Simulation summary

* In-Ga-Zn oxide (amorphous, 1:1:4 metal atomic ratio), O atom (bonded to 1 Ga and 3 Zn; 3.97 Å from the defect) at interstitial H (charge +1; as a hydroxyl; nearest metals Zn at 2.3 Å, Zn at 2.4 Å, Zn at 2.4 Å, In at 2.5 Å and Zn at 2.6 Å): LAK on r²SCAN geometries (remark: such values missed their lab check; a learned potential made the glass; includes a lasting rearrangement of the glass) ¹⁷O C_Q 1.95 MHz
* amorphous InGaZnO4 generated with a cooling rate of 270 K/ps, O atom (bonded to 2 In and 2 Ga at 1.89 to 2.25 Å), defect-free, quenched sample 2: HSE06 on r²SCAN geometries (remark: such values missed their lab check; a learned potential made the glass) ¹⁷O C_Q 2.93 MHz